crystal  space group  system  method  remark  m_e* [m_0]
monoclinic Cd2 Mg6 S7 Se1  Cm  -  PBEsol+D3(BJ)  -  0.22
tetragonal O6 Pb1 Sr2 Zr1  P4/mmm  -  LDA  -  0.23
monoclinic Ga1 O7 Sc1 Si2  C2  -  r²SCAN  -  0.78
PbAl2HfO6  R32  -  LDA  -  0.89
GeCP2H5I3  Amm2  on the lattice of SnCP2H5I3  GGA-PBE  -  0.46
KNaCl2  P-3m1  +0.75% biaxial strain in the (0001) plane  GGA-PBE  -  0.43
monoclinic Mg1 O2 Zn1  Cm  +4.5% uniaxial strain along [010]  GGA-PBE  -  0.26
orthorhombic O13 Pb4 Sb2 Zr2  Imm2  at 6 GPa  r²SCAN  -  0.35
wurtzite SnC  P63mc  -0.75% biaxial strain in the (0001) plane  GLLB-SC  -  0.09
rhombohedral Ga1 In1 O3  R32  +2.4% biaxial strain in the (0001) plane  GGA-PBE  -  0.14
rhombohedral Mg1 O6 Pt1 Sr3  R-3c  -0.8% uniaxial strain along [1-100]  LDA  doubtful  3.34
orthorhombic Al1 In1 N4 Sc2  Pmmm  -  r²SCAN  -  0.33